Computed values

| compound | symmetry | case | theory | specific surface energy [J/m²] |
|---|---|---|---|---|
| Ni4CuAl3(110) slab | P4/mmm | 10.2 Å thick film | PBEsol | 1.86 |